Calculated properties

Task: estimate the LDA+U result for a neutral H vacancy (site 2 of 2) in CsH4MnO2F4 (C2/c) (24-atom cell).
Answer: total spin moment per cell 7 μ_B and maximum site-projected spin moment 3.749 μ_B

Task: estimate the HSE03 result for a substitutional vanadium impurity at the Ru site in Ru2Al3 (I4/mmm) (substitution level 1/10).
Answer: DOS within ~0.4 eV of E_F 0.206 states/eV per atom, spin polarisation near the Fermi level -5.39 %, total spin moment per cell 1.429 μ_B and maximum site-projected spin moment 1.496 μ_B

Q: What does MACE-MPA-0 (machine-learned potential) give for SrLaSi4 (I-4m2)?
A: The enthalpy of formation is -0.5 eV/atom.

Q: What does PBEsol give for a substitutional Er impurity at the Ba site in cubic perovskite BaSnO3 (substitution level 1/8) (remark: doubtful)?
A: The total spin moment per cell is 2.518 μ_B and the maximum site-projected spin moment is 2.535 μ_B.

Task: estimate the LDA result for a substitutional Pt impurity at the Si site (site 3 of 3) in Mg9Si5 (P63/m) (substitution level 1/10) (remark: doubtful: it includes the strain energy of another functional's geometry).
Answer: substitutional energy -1.3 eV

Q: What does LDA give for a neutral vacancy on the Ta sublattice in TaSn3S2Se6 (P3m1) (periodic cell with 48 atoms)?
A: The DOS within ~0.4 eV of E_F is 0.252 states/eV per atom.

Task: estimate the r²SCAN result for the (11-20) surface of Au3Ag2Sn3 (P63/mcm) (8.2 Å film) (remark: doubtful: the cells may differ in a second way, such as a distortion that only some of them made, so their differences needn't come from the stated change).
Answer: surface energy 0.6 J/m2

Task: estimate the r²SCAN result for Bi substituting for Zr in Al4Zr2C5 (R-3m) (1 in 6).
Answer: DOS within ~0.4 eV of E_F 0.200 states/eV per atom

Task: estimate the PBEsol result for the (100) surface of In2GaTe3 (C2/m) (6.4 Å film).
Answer: calculated electronic band gap 0.0 eV

Q: What does r²SCAN give for a substitutional S impurity at the Se site (site 2 of 3) in Ba2GeSe4 (P21/m) (substitution level 1/16)?
A: The substitutional energy is -0.1 eV.

Q: What does HSE06 give for a substitutional Mn impurity at the Co site in ZrRuCoGa (F-43m) (x_Mn = 25%)?
A: The DOS within ~0.4 eV of E_F is 0.227 states/eV per atom, the spin polarisation near the Fermi level is 61.30 %, the total spin moment per cell is 4.028 μ_B and the maximum site-projected spin moment is 3.921 μ_B.

Task: estimate the PBEsol result for a substitutional Mo impurity at the Zr site in B1 ZrC (substitution level 1/16).
Answer: DOS within ~0.4 eV of E_F 0.235 states/eV per atom

Task: estimate the PBEsol result for a substitutional Au impurity at the Cu site (next to 8 Al) in Pt2NiCu2Al7 (Cm) (x_Au = 25%) (remark: doubtful: differences from other cells or methods may come from unequal k-meshes, smearings or other settings).
Answer: a 7.107 Å, unit cell dimension b 4.090 Å and unit-cell parameter c 13.60 Å

Task: estimate the PBEsol result for Ba2GeTe5 (Cm).
Answer: a 8.756 Å, unit cell dimension b 11.21 Å and unit-cell parameter c 7.279 Å

Q: What does MS-PBEl give for a neutral vacancy on the vanadium sublattice in HfVCo4 (F-43m) (pure-element reservoirs, 24-atom supercell) (remark: doubtful: it includes the strain energy of another functional's geometry)?
A: The ΔE_f is 2.5 eV.

Task: estimate the HSE06 result for a (010) slab of Sc2AgGa2 (C2/m) (6.3 Å thick film).
Answer: calculated electronic band gap 0.0 eV

Task: estimate the PBEsol result for W substituting for Ti in ZrTi2Mo (P4/mmm) (1 in 16).
Answer: DOS within ~0.4 eV of E_F 1.373 states/eV per atom

Q: What does HSE06 give for a substitutional Zn impurity at the Ge site in α-GeSe (substitution level 1/16) (remark: doubtful: it includes the strain energy of another functional's geometry)?
A: The substitutional energy is -0.6 eV.

Task: estimate the BEEF-vdW result for a substitutional Cd impurity at the Ni site in B20 NiSi (substitution level 1/16) (remark: doubtful: the average over energy may be far from the value at the Fermi level itself, and can even change the other way).
Answer: DOS within ~0.4 eV of E_F 0.415 states/eV per atom

Q: What does optB88-vdW give for the (010) surface of Mg2HgS3 (Fdd2) (6.1 Å film) (remark: doubtful: it includes the strain energy of another functional's geometry)?
A: The surface energy is 0.6 J/m2.

Q: What does HSE06 give for rocksalt CsF (Fm-3m)?
A: The calculated electronic band gap is 7.4 eV.
Experiment gives it a band gap of 10.0 eV.

Task: estimate the HSE06 result for ordered Sn0.5Ge1.5C (P3m1).
Answer: DOS within ~0.4 eV of E_F 0.108 states/eV per atom

Q: What does GW (G0W0 from r²SCAN) give for a substitutional Bi impurity at the Se site in LaAgSeTe (R-3m) (substitution level 1/8)?
A: The calculated largest E_g near the Fermi energy is 0.636 eV.

Q: What does HSEsol+SOC give for a (100) thin film of CaZn2AlSi (~12 Å thick ({100} of the parent tetragonal lattice))?
A: The workfunction is 4.0 eV.